Simulation summary

YIr2O6 in P-31m
functional: r²SCAN
remark: not the ground state
unit-cell edge length a: 5.204 Å
unit cell dimension c: 4.781 Å
density: 8.431 g/cm^3
mean nearest-neighbor separation: 2.015 Å
minimum interatomic distance: 1.981 Å

CdHg₆SeTe₂S₄ in Cm, No. 8
functional: r2SCAN-L
remark: doubtful: it includes the strain energy of another functional's geometry
heat of formation: -0.21 eV/atom

TiIrP in P31m, No. 157, C incorporated on the P sublattice (CP) (9-fold site), substituted fraction x = 1/9
functional: r²SCAN
substitution energy: 2.79 eV

TaCo₆Al in P6̄m2, No. 187, neutral H interstitial defect (Hᵢ), 24-atom supercell, referenced to the pure elements
functional: PET-OMat-S (machine-learned potential)
energy of formation: -0.24 eV